Simulation summary

## RaPbF<sub>4</sub> (radium lead fluoride) (P4/nmm, tetragonal)
r2SCAN+rVV10 results
calculated difference between the minimum direct gap and the fundamental band gap of the freestanding monolayer: 0.50 eV
depth of the highest occupied state below the vacuum level in an isolated layer: 5.91 eV
work function difference ΔΦ between the two faces of a free-standing layer: 0.00 eV
calculated band gap shift of the free-standing single layer relative to the bulk: 0.60 eV
total magnetic moment per area of an isolated single layer: 0 μB per nm²

## Cl<sub>3</sub>IrS (P2<sub>1</sub>, monoclinic)
r2SCAN+rVV10 results
calculated difference between the minimum direct gap and the fundamental band gap of the freestanding monolayer: 0.04 eV
depth of the highest occupied state below the vacuum level in an isolated layer: 6.36 eV
work function difference ΔΦ between the two faces of a free-standing layer: 0.00 eV
calculated band gap shift of the free-standing single layer relative to the bulk: 0.10 eV
total magnetic moment per area of an isolated single layer: 0 μB per nm²